Formula, Symmetry, Functional, E_f [eV/atom]
BrCaClH2O2Sr, Cm, r²SCAN, -2.3
CaRhZn2, R3m, r²SCAN, -0.4
Ba2Mg3Si, R-3m, r²SCAN, -0.1
BCNa, P63/mmc, RPA@r²SCAN, -0.1
BInN4Sc2, Pm, SevenNet-l3i5 (machine-learned potential), -0.8
Fe2Ga3Ti3, P-62m, r²SCAN+rVV10, -0.3
CaFS, C2/m, RPA@r²SCAN, -2.9
Cd2OSTe4Zn4, C2, GGA-PBEsol, -0.5